compound & space group & system & method & result & observed \\
\hline
Li3TaO4 & P2/c & - & r2SCANh & ε(0) 17.1 & - \\
TaCuO3 & C2/m & temperature: 300, mass of: Cu, mass: 254.0 & Boltzmann equation in the hybrid HSE06, with Cu's mass set to 254 & off-diagonal share of the phonon thermal conductivity at 300 K in an HSE06 BTE calculation with the mass of one atomic species changed 6.00 %; four-phonon scattering fraction for heat-carrying phonons at 300 K (BTE, HSE06, one element's mass changed) 14.0 %; κL-weighted median phonon MFP at 300 K (HSE06 BTE, one element's atomic mass modified) 55.1 nm; a-axis lattice thermal conductivity at 300 K (BTE, HSE06, atomic mass of one element modified) 4.07 W/mK; κL along b at 300 K (BTE, HSE06, one element's mass modified) 2.88 W/mK; lattice thermal conductivity along the c axis at 300 K (BTE, HSE06) with the atomic mass of one element altered 5.06 W/mK & - \\
Ga4Co5Mn & P4/mmm & - & r2SCAN & average volume per atom 11.7 Å³/atom & - \\
HgAg2SiSeS3 & Pc & (010) face & r2SCAN & γ_surf 0.17 J/m2 & - \\
HfSc5N4 & C2/m & - & r2SCAN & formation energy -1.71 eV atom⁻¹ & - \\
W2V3Mn3Li4O16 & Cm & - & r2SCAN+U & formation energy -2.30 eV atom⁻¹ & - \\
monoclinic BiBaO3 & C2/m & - & r2SCAN+rVV10 & theoretical density 7.99 g cm⁻³; formation energy with respect to competing phases -23 meV atom⁻¹; cohesive energy of the solid 4.74 eV atom⁻¹ & BiBaO3 (orthorhombic): density 7.88 g/cm³ \\
Sn2Be2As3P & C2 & - & AMSET without the carriers' screening of phonons (r2SCAN's bands fitted to HSE06's, with spin-orbit coupling) & μe (AMSET, 600 K) 141 cm2/V·s; maximum n-type power factor at 600 K (AMSET) 37.7 μW/(cm K²); n-type Seebeck coefficient S (10¹⁹ cm⁻³, 600 K, AMSET) -346 μV/K; maximum n-type thermoelectric figure of merit at 600 K for an assumed κL 1.02; AMSET electron mobility along the second-best axis at 600 K 194 cm2/V·s; electron POP scattering rate at 600 K (undoped crystal) 30.1 per ps & - \\
A15 V3Ge & - & (211) face & r2SCAN & E_vac − EF 3.99 eV & - \\
MgPd2 & Pnma & - & r2SCAN & intermediate principal plasma energy normalized to the largest 0.99; planar-surface αs 35 %; visible light transmittance of a film 10 nm thick 28 %; −Re(ε)/Im(ε) at a wavelength of 633 nm 0.52; reflectance at 633 nm 64 %; difference in %R between polarizations (λ = 633 nm) 5 points & - \\
Y3GeN2 & P63/mmc & - & r2SCAN+D4 & theoretical density 5.81 g cm⁻³; formation energy with respect to competing phases 105 meV atom⁻¹; D(EF) 0.17 per eV per atom & - \\
NbCrO4 & C2/m & - & r2SCAN+U & formation energy -2.71 eV atom⁻¹ & - \\
Ra2ZrS4 & I4/mmm & - & r2SCAN+rVV10 & average volume per atom 28.9 Å³/atom & - \\
ZnCN2 & R-3m & - & a photodiode's simulation (drift-diffusion, with HSE06's gap and AMSET on r2SCAN's bands) & photodiode 3 dB bandwidth 1.19 GHz; η × f_3dB 1.19 GHz; photodiode saturation current density 108.54 A/cm²; quantum efficiency under 193 nm illumination 100 % & - \\
SnCaSr & Pnma & - & G0W0 from r2SCAN & minimum vertical gap from one-shot GW before the excitonic correction 0.81 eV & - \\
Au3Ac & P63/mmc & - & r2SCAN & theoretical density 13.96 g cm⁻³; formation energy with respect to competing phases 35 meV atom⁻¹; cohesive energy of the solid 4.20 eV atom⁻¹; D(EF) 0.27 per eV per atom & - \\